First-principles data

Ag6 Cl8 Mg1 (space group Fm-3m), neutral Ag vacancy (VAg), 30 atoms per supercell
functional: PBE0
theoretical largest eigenvalue gap in the neighborhood of the Fermi level: 2.846 eV
theoretical energy gap between occupied and unoccupied states: 0.000 eV
total spin magnetic moment of the cell: 0.992 μB
largest atomic spin magnetic moment: 0.100 μB

Ca3CTe (space group Pm-3m), I substituting for Te, 1 in 7
functional: optB88-vdW
theoretical energy gap between occupied and unoccupied states: 0.000 eV

Ge1 N2 O1 Si1 (100) surface (space group P21), 9.6 Å thick layer
functional: DFT-PBE
CBM depth below vacuum: 4.0 eV

C1 Hf1 N2 Ti2 (010) surface (space group Imm2), 8.7 Å thick layer
functional: DFT-PBE
average DOS within approximately ±0.2 eV of the Fermi level: 0.285 states/eV per atom

ordered In0.25Ga0.75Se (space group Cm), 2D sheet, 2 monolayers
functional: MS2
remark: doubtful
VBM depth below vacuum: 5.8 eV

tetragonal PbTiO3, neutral Pb vacancy (VPb), 30 atoms per supercell
functional: DFT-PBEsol
theoretical largest eigenvalue gap in the neighborhood of the Fermi level: 0.959 eV
theoretical energy gap between occupied and unoccupied states: 0.617 eV

Hf1 Si1, (100) thin film, ≈14-Å-thick layer
functional: WC
theoretical bandgap: 0.0 eV

Mn1 Na1 P1 (space group P4/nmm), neutral O interstitial defect (O_i), 24 atoms per supercell
functional: DFT-PBEsol
average DOS within approximately ±0.4 eV of the Fermi level: 0.581 states/eV per atom
near-EF spin polarization: -42.53 %
total spin magnetic moment of the cell: 12.07 μB
largest atomic spin magnetic moment: 1.820 μB